First-principles data

Within SG4, Ni2Sn3 in #164 (remark: doubtful: it relaxed to a cell whose proportions differ from the given one's by over 8%) is found to have a density of states within about 0.4 eV of the Fermi level of 0.550 states/eV per atom.
Within DFT (PBEsol), ordered CoAl0.5Ga0.5Ge in #26 (1 + 1 superlattice) is found to have a density of states within about 0.4 eV of the Fermi level of 0.561 states/eV per atom.
Within DFT (r2SCAN), La2Rh4Si4ON in #123 (1 + 1 superlattice) is found to have a density of states within about 0.4 eV of the Fermi level of 0.367 states/eV per atom.
Within DFT (r2SCAN), NbAu4Ag in #123 is found to have a density of states within about 0.4 eV of the Fermi level of 0.452 states/eV per atom.